Simulation summary

- Rb2NaLiTe2 [P4/nmm, tetragonal]: r2SCAN+rVV10 ΔHf -1.23 eV per atom
- KLi2AlF6 [C2/m]: r2SCAN net magnetization 0.00 μ_B/atom
- Tl3Ge2F11 [Immm]: r2SCAN V/N 19.5 Å^3/atom
- BaLa2Be2HfO8 [P-3, trigonal]: HSE06 calculated VBM–CBM gap 5.80 eV
- RbBePO4 [Pna21, orthorhombic]: r2SCAN net magnetization 0.00 μ_B/atom
- Mn3Co5B2 [P4/mbm, tetragonal]: r2SCAN (remark: the magnetic order is undecided) net magnetization 1.26 μ_B/atom
- SrB2O3F2 [P21/c]: r2SCAN V/N 9.9 Å^3/atom
- Ni5O8 [R-3m, rhombohedral]: r2SCAN+U ΔHf -0.75 eV per atom